RbPuO3Cl (P2_1/m) by r²SCAN+U → site moments (Pu) 1.69 μB
MgNi14Ir (Amm2) by r2SCAN → site moments (Mg) -0.04 μB, site moments (Ir) 0.46 μB
Ba2Ca4Rh (I4/mmm) by r2SCAN → site moments (Ba) 0.09 μB, site moments (Rh) 0.11 μB
EuYGe2O7 (C2) by r2SCAN → site moments (Eu) 5.94 μB
Na2CrU2Se6 (C2/m) by r²SCAN+rVV10 → site moments (Cr) 3.38 μB, site moments (U) 2.16 μB
C10H24CuN4O14 (P-1) by r²SCAN+rVV10 → site moments (Cu) 0.71 μB
C14H38N4NiO10 (P-1) by r²SCAN+rVV10 → site moments (Ni) 1.61 μB
FrEuCl3 (I4/mcm) by r²SCAN+rVV10 → site moments (Eu) 6.85 μB
CeNp3O8 (Cmmm) by r²SCAN+U → site moments (Ce) 0.08 μB
K3CeCl6 (R-3) by r²SCAN+U → site moments (Ce) 0.99 μB
Mn3PtTe8 (R-3m) by r²SCAN+rVV10 → site moments (Mn) 3.63 μB
Ag3MoI2Cl6 (C2/m) by r²SCAN+U+rVV10 → site moments (Mo) 1.47 μB, site moments (I) -0.13 μB